crystal  case  functional  remark  result
decomposition of surface-bound ZnCl2 to surface-bound ZnCl and Cl on Rh(111) with 11.9 coadsorbed Zn atoms per nm²  cell cross-section 1.01 nm^2  rev-vdW-DF2  the surface itself rearranges  Zn-Cl distance in the transition state (breaking bond) 2.71 Å; magnitude of the transition state's imaginary frequency (rigid slab) 21 cm-1; net Bader charge on the adsorbate in the transition state -0.54 e; zero-point correction to the forward barrier 0.00 eV
the reaction ZnCl* + H* → Zn* + HCl* on Ru(0001)  -  rev-vdW-DF2  -  Zn-Cl distance in the transition state (breaking bond) 4.25 Å; Cl-H distance in the transition state (forming bond) 1.33 Å; magnitude of the transition state's imaginary frequency (rigid slab) 27 cm-1; net Bader charge on the adsorbate in the transition state 0.13 e; zero-point correction to the forward barrier -0.02 eV